Computed values

According to DFT (PBE), MgCdIn₄S₈ (magnesium cadmium indium sulfide) (F4̄3m) has a m_e* of 0.13 m0. At the HSE06@PBE level, a 2D slab of Bi₂SSeTe (R3m) (2L) (remark: doubtful) shows an electron affinity of 5.14 eV. According to PBE+D3(BJ), ordered Cs₀.₅K₀.₅Br(112̄0) (R3̄m) (7.5 Å thick) (remark: doubtful: it includes the strain energy of another functional's geometry) has a surface energy γ of 0.28 J m-2. According to vdW-DF-C09, the (001) surface of rock-salt MnO (Fm-3m) (17.4 Å film) (remark: not the ground state) has an average DOS within approximately ±0.2 eV of the Fermi level of 0.489 states/eV per atom, a spin polarization near E_F of 21.54 % and a highest spin magnetic moment among all atomic sites of 4.413 Bohr magnetons. At the PET-OMAD-S+D3(BJ) (machine-learned potential) level, the (11-20) surface of CuPt-ordered InGaP2 (R3m) (4.1 Å film) shows a surface energy γ of 0.87 J m-2. At the HSE06@PBE level, ordered Ga₀.₅Al₀.₅As(100) (Pmn2₁) (4.0 Å thick) shows an IP of 5.88 eV. According to vdW-DF-cx, the neutral point defect Oᵢ in Sc₂InGaO₆ (scandium indium gallium oxide) (R3) (40-atom simulation cell, with respect to the elemental phases) (remark: doubtful: it includes the strain energy of another functional's geometry) has a defect formation energy of 1.17 eV. According to DFT (PBEsol), ordered Zr₀.₂₅Ti₀.₇₅Si (Pm) has an average DOS within approximately ±0.4 eV of the Fermi level of 0.389 states/eV per atom, a VRH shear modulus G of 101.1 GPa and an E_VRH of 248.8 GPa.